{"formula": "tetragonal ordered BaCu2Sn0.5Ge1.5", "sg": "P-4m2, #115", "case": "neutral copper-on-germanium antisite defect (Cu_Ge) (4-fold site), 30-atom cell, μi = μi(pure element)", "xc": "PBEsol", "remark": "doubtful: it relaxed to a cell whose proportions differ from the given one's by over 8%", "E_form [eV]": 0.76}
{"formula": "tetragonal BaMg2P2", "sg": "I4/mmm, #139", "case": "neutral magnesium vacancy defect (Vac_Mg), 45-atom cell, μi = μi(pure element)", "xc": "AM05", "remark": "doubtful: it includes the strain energy of another functional's geometry", "E_form [eV]": 3.03}
{"formula": "Ba9Ge4O", "sg": "C2/m", "case": "neutral Ge interstitial, 28-atom cell, from the pure elements", "xc": "HSE06", "remark": "doubtful: it includes the strain energy of another functional's geometry", "E_form [eV]": 0.15}
{"formula": "monoclinic ordered YHf0.5Zr0.5N2", "sg": "P2/m, #10", "case": "neutral hafnium-on-zirconium antisite defect (Hf_Zr), 64-atom cell, μi = μi(pure element)", "xc": "r2SCAN", "E_form [eV]": -0.02}
{"formula": "orthorhombic BaLaNO", "sg": "Pmc2_1, #26", "case": "neutral nitrogen self-interstitial (N_i), 32-atom cell, μi = μi(pure element)", "xc": "r2SCAN", "remark": "doubtful: it relaxed to a cell whose proportions differ from the given one's by over 8%", "E_form [eV]": 0.25}
{"formula": "tetragonal CdZn2SSe2", "sg": "I-4m2, #119", "case": "neutral zinc-on-cadmium antisite defect (Zn_Cd), 30-atom cell, μi = μi(pure element)", "xc": "MACE-MPA-0+D3(BJ) (machine-learned potential)", "E_form [eV]": -0.20}
{"formula": "HfZr3S7Se", "sg": "P3m1", "case": "neutral Se-on-S antisite (site 3 of 7), 36-atom cell, from the pure elements", "xc": "SevenNet-0+D3(BJ) (machine-learned potential)", "E_form [eV]": 0.44}
{"formula": "orthorhombic Sc5Co2Ag", "sg": "Fmmm, #69", "case": "neutral silver-on-cobalt antisite defect (Ag_Co), 32-atom cell, μi = μi(pure element)", "xc": "PBEsol", "E_form [eV]": 0.58}
{"formula": "tetragonal Nb2MoGa2", "sg": "P4/mbm, #127", "case": "neutral niobium-on-gallium antisite defect (Nb_Ga), 30-atom cell, μi = μi(pure element)", "xc": "r²SCAN+D3(BJ)-ATM", "E_form [eV]": 3.49}
{"formula": "Sr2Cu3Se2O2", "sg": "I4/mmm", "case": "neutral Cu vacancy (4-fold site), 36-atom cell, from the pure elements", "xc": "r2SCAN", "remark": "doubtful: a missing or small moment may come from starting with too little spin, or none", "E_form [eV]": 0.64}
{"formula": "monoclinic ordered In0.75Al0.25P0.75As0.25", "sg": "Cm, #8", "case": "neutral indium vacancy defect (Vac_In) (site 2 of 2), 32-atom cell, μi = μi(pure element)", "xc": "HSE06", "remark": "doubtful: it includes the strain energy of another functional's geometry", "E_form [eV]": 3.84}
{"formula": "triclinic Ag3As2O8", "sg": "P-1, #2", "case": "neutral silver vacancy defect (Vac_Ag) (5-fold site), 26-atom cell, μi = μi(pure element)", "xc": "PBEsol", "E_form [eV]": 1.32}